Within r²SCAN, the (112̄0) face of Ca₄La (space group R3̄m) (thickness t = 5.7 Å) is found to have a workfunction of 2.8 eV.

Within r²SCAN, substitutional chromium on the niobium site in pyrochlore calcium pyroniobate (1 out of 8) is found to have a calculated occupied-unoccupied gap of 0.000 eV.